Computed values

Q: What does DFT-r2SCAN give for a dangling-bond center Ga2Al≡As• near the interface between Al2O3 and an As-terminated GaAs(001) substrate (1.0 Å into the GaAs from interface 2, the lower As-terminated (001) face of GaAs against Al2O3, total charge +1, reaction: among the atoms of As-H, a step that breaks As-H and forms As-H and As-As) (remark: one path at one site in one model; not checked against measurements)?
A: The ΔE_rxn is -0.35 eV.

Q: What does dielectric-dependent r2SCAN hybrid on r2SCAN geometries give for the perfect screw dislocation in aluminium arsenide (AlAs) in F-43m (Burgers vector 1/2⟨110⟩, line along ⟨110⟩, core structure: shuffle set, in the middle of a six-membered ring, dipole array with cores 20 Å apart) (remark: not checked against measurements)?
A: The E/L (core + elastic) is 0.838 eV/Å.